Calculated properties

When the (110) ordered Mg0.5Cd0.5Te surface (No. 26) (slab thickness = 4.0 Å) is calculated with r2SCAN+D4, the surface energy is 0.32 J/m2.

We ran WC on the (010) O6SbScSr2 surface (No. 14) (slab thickness = 8.5 Å) (remark: doubtful: it includes the strain energy of another functional's geometry) and found that its surface energy is 1.43 J/m2.

When the (10-10) surface of Ti2CoGa3 (P63/mmc) (8.7 Å film) is calculated with LDA (remark: doubtful: it includes the strain energy of another functional's geometry), the surface energy is 1.82 J/m2.

We ran EAM (force field) on the (100) Ag2AlAu5 surface (No. 55) (slab thickness = 5.6 Å) and found that its surface energy is 1.20 J/m2.

We ran r2SCAN on the (010) BeCs2O2 surface (No. 12) (slab thickness = 5.9 Å) and found that its surface energy is 0.16 J/m2.

We ran PBEsol on the (10-10) surface of V2Mo3Cr4 (P-3m1) (7.3 Å film) and found that its surface energy is 3.51 J/m2.

We ran HSE12s on the (100) surface of Ga2BN3 (Imm2) (7.4 Å film) (remark: doubtful: it includes the strain energy of another functional's geometry) and found that its surface energy is 1.53 J/m2.

We ran optB88-vdW on the (100) surface of MgZnSe2 (Pna21) (10.6 Å film) (remark: doubtful: it includes the strain energy of another functional's geometry) and found that its surface energy is 0.54 J/m2.

We ran PBEsol+SOC on the (10-10) AgPbPr surface (No. 186) (slab thickness = 8.4 Å) (remark: not the ground state) and found that its surface energy is 1.16 J/m2.

We ran PBEsol on the (010) P2W surface (No. 12) (slab thickness = 7.9 Å) and found that its surface energy is 2.08 J/m2.

We ran Stillinger-Weber (force field) on the (100) CdS surface (No. 136) (slab thickness = 10.6 Å) and found that its surface energy is 0.56 J/m2.

We ran HSE06 on the (110) surface of Zr2N (I41/amd) (7.9 Å film) (remark: doubtful: it includes the strain energy of another functional's geometry) and found that its surface energy is 2.49 J/m2.